DFT results

When an In atom (bonded to 6 O at 2.10 to 2.27 Å) in glassy In2O3 (defect-free quenched configuration #7) is calculated with r2SCAN (remark: such values missed their lab check, which had only other elements; a learned potential made the glass), the nuclear quadrupole interaction constant C_Q(¹¹⁵In) is -169 MHz and the asymmetry parameter η of the electric field gradient tensor is 0.72.
When an In atom (bonded to 6 O; 3.62 Å from the defect) at interstitial H (charge -1; as H on metal; nearest metals In at 1.8 Å, Ga at 2.1 Å, In at 2.7 Å, In at 2.9 Å and In at 3.3 Å) in amorphous InGaO_x (In/Ga = 3/1) is calculated with r2SCAN (remark: such values missed their lab check, which had only other elements; a learned potential made the glass; usually not the lowest form at this charge), the nuclear quadrupole interaction constant C_Q(¹¹⁵In) is -130 MHz and the asymmetry parameter η of the electric field gradient tensor is 0.63.
When an In atom (bonded to 5 O; 3.63 Å from the defect) at interstitial H (charge +1; as a hydroxyl; nearest metals Ga at 2.4 Å, In at 2.6 Å, In at 2.6 Å, In at 2.7 Å and In at 2.9 Å) in amorphous InGaO_x (In/Ga = 1/1) is calculated with LAK on r2SCAN geometries (remark: such values missed their lab check, which had only other elements; a learned potential made the glass), the nuclear quadrupole interaction constant C_Q(¹¹⁵In) is -166 MHz.
We ran LAK on r2SCAN geometries on an In atom (bonded to 6 O; 3.19 Å from the defect) at an O vacancy with one H 3.9 Å away (charge +1; as H on metal; the missing O was bonded to 1 In and 3 Zn; the metals nearest to the vacant site are Zn at 2.0 Å, Zn at 2.1 Å, Zn at 2.4 Å, In at 2.5 Å and In at 3.0 Å) in a-InGaZnO (In:Ga:Zn = 3:1:1) (remark: such values missed their lab check, which had only other elements; a learned potential made the glass) and found that its nuclear quadrupole interaction constant C_Q(¹¹⁵In) is -327 MHz.
We ran HSE06 on r2SCAN geometries on an In atom (neighbours O at 2.08, 2.10, 2.17 and 2.27 Å; H at 1.81 Å; nearest metal Zn at 3.22 Å; 1.81 Å from the defect) at an O vacancy holding two H (charge +2; as one H on metal and a hydroxyl; the missing O was bonded to 1 In and 3 Zn; nearest metals In at 1.9 Å, Zn at 2.2 Å, Zn at 2.2 Å, Zn at 2.3 Å and In at 3.3 Å) in amorphous InZnO_x (In/Zn = 1/3) (remark: such values missed their lab check, which had only other elements; a learned potential made the glass) and found that its nuclear quadrupole interaction constant C_Q(¹¹⁵In) is -272 MHz and its asymmetry parameter η of the electric field gradient tensor is 0.12.
When an In atom (bonded to 5 O and 1 H; to 6 O without the defect; 2.40 Å from the defect) at an O vacancy holding two H (charge 0; as two H on metals; the missing O was bonded to 4 In; nearest metals In at 1.7 Å, In at 2.4 Å, In at 2.4 Å, In at 2.8 Å and Zn at 3.7 Å) in amorphous InZnO_x (In/Zn = 2/1) is calculated with r2SCAN (remark: such values missed their lab check, which had only other elements; a learned potential made the glass; includes a lasting rearrangement of the glass), the nuclear quadrupole interaction constant C_Q(¹¹⁵In) is -87 MHz and the asymmetry parameter η of the electric field gradient tensor is 0.64.
We ran r2SCAN on an In atom (bonded to 5 O at 2.07 to 2.53 Å) in amorphous InGaO_x (In/Ga = 2/1) (defect-free quenched configuration #4) (remark: such values missed their lab check, which had only other elements; a learned potential made the glass) and found that its nuclear quadrupole interaction constant C_Q(¹¹⁵In) is 142 MHz and its asymmetry parameter η of the electric field gradient tensor is 0.60.
When an In atom (bonded to 5 O; to 6 O without the defect; 2.42 Å from the defect) at an O vacancy (charge +2; the missing O was bonded to 2 In and 2 Zn; nearest metals Zn at 2.3 Å, Zn at 2.4 Å, In at 2.4 Å, In at 2.7 Å and Zn at 2.9 Å) in amorphous InZnO_x (In/Zn = 1/5) is calculated with HSE06 on r2SCAN geometries (remark: such values missed their lab check, which had only other elements; a learned potential made the glass), the nuclear quadrupole interaction constant C_Q(¹¹⁵In) is 185 MHz.